Formula; Symmetry; Case; Method; Result
Ba4SrPbN2Bi2; Cmmm, no. 65; -; HSE; calculated min. direct gap 0.503 eV
CoNi2Si4; R-3m, no. 166; on the lattice of PtNi2Si4; r²SCAN; "electronic density of states near the Fermi level (within about 0.2 eV) 0.408 states/eV per atom; Hill-averaged shear modulus GH 64.62 GPa; Hill Young's modulus EH 165.6 GPa; elastic stiffness constant C11 199.7 GPa; elastic stiffness constant C12 118.8 GPa; elastic stiffness constant C13 57.65 GPa"
RbInAsH; P63mc, no. 186; -; vdW-DF3-opt1; K0 30 GPa
Zn7CuO8; P4/mmm, no. 123; -; DFT-LDA; calculated energy gap 0.00 eV